Calculated properties

Q: What does r2SCAN give for an isolated S impurity in Hf5TaC4 [C2/m]?
A: The heat of solution of sulfur on the carbon sublattice is -2.27 eV, the enthalpy of solution of S substituting for C at the solubility limit is 1.30 eV and the volume change per S atom substituting for C is 10.1 Å³.